Simulation summary

| crystal | symmetry | functional | remark | result |
|---|---|---|---|---|
| orthorhombic CsAuUS3 | Cmcm | r2SCAN+rVV10 | - | site-resolved magnetic moment (U) 1.95 μB |
| orthorhombic PtBeSi | Pnma | DFT (r2SCAN) | - | ρ × λ (worst axis) 54.1 ×10⁻¹⁶ Ω m² |
| monoclinic Ba5P5I3 | C2/m | r2SCAN+rVV10 | - | calculated band gap 0.00 eV |
| orthorhombic Sc2PtP | Amm2 | DFT (r2SCAN) | metallic, and in good metals electrons carry most of the heat | B/G 2.05; longitudinal sound velocity 5.41 km/s; vt 2.94 km/s; average elastic wave velocity vm 3.28 km/s; Debye temperature 372 K; κ_min 0.91 W m⁻¹ K⁻¹ |